DFT results

[r²SCAN+D3(BJ)] HfZr3S4Se4 (space group P3), P substituting for S (next to 1 Hf and 2 Zr), 1 in 12 (remark: doubtful): substitutional energy = 2.7 eV
[r²SCAN+SOC] YPdZn4 (space group F-43m), Zr at the Y position (Zr_Y), 1 in 4: substitutional energy = 0.7 eV
[PBEsol] Cu3Nb2O8 (space group P-1), Ca at the Cu position (Ca_Cu) (site 1 of 2), 1 in 6 (remark: not the ground state): substitutional energy = -5.3 eV
[HSE06] Ba2SrIn2As4 (space group P-1), Sb at the As position (Sb_As) (3-fold site), 1 in 16: substitutional energy = 0.3 eV